DFT results

At the HSE06 hybrid DFT level, CeSn3 (Pm-3m) shows a spin moment of cerium of 1.00 μ_B.
According to r2SCAN+D3, C15 Laves phase Ir2Ce has a spin moment of cerium of 0.29 μ_B.
According to HSEsol, CeB6 (No. 221) has a spin moment of cerium of 0.99 μ_B. In experiments on CeB6 (Pm-3m), the ordered moment is 0.7 μB (CaB6 type, for Ce, 1.3 K).
At the B3LYP level, Ru2CeSi2 (No. 139) shows a spin moment of cerium of 0.99 μ_B.
According to vdW-DF-cx, skutterudite Ru4CeP12 has a spin moment of cerium of 0.00 μ_B.
According to PBE+D3, CeTe3 (No. 63) has a spin moment of cerium of 0.71 μ_B.
According to DFT-LDA, Ru4CeSb12 (No. 204) has a spin moment of cerium of 0.00 μ_B.
According to DFT (PBEsol), Ce3Ga3Ge2O10S3 (P-62c) has a spin moment of cerium of 0.90 μ_B.